First-principles data

According to a learned potential (on structures that it relaxed and DFT didn't), MgBaO<sub>2</sub> [P3<sub>1</sub>21] (ion: O, by: vacancy, directions: 1) has a migration barrier for O by vacancies along the easiest path, by a learned potential of 1.07 eV.
According to a learned potential (on structures that it relaxed and DFT didn't), W<sub>2</sub>CuLi<sub>2</sub>O<sub>8</sub> [P-1] (ion: O, by: vacancy, directions: 1) has a migration barrier for O by vacancies along the easiest path, by a learned potential of 1.00 eV.
According to a learned potential (on structures that it relaxed and DFT didn't), PbNb2O6 [C2/c] (ion: O, by: vacancy, directions: 1) has a migration barrier for O by vacancies along the easiest path, by a learned potential of 0.65 eV.
According to a learned potential (on structures that it relaxed and DFT didn't), nickel(II) tellurite [Pnma] (ion: O, by: vacancy, directions: 1) (remark: here with no correction for the supercell's size) has a migration barrier for O by vacancies along the easiest path, by a learned potential of 1.07 eV.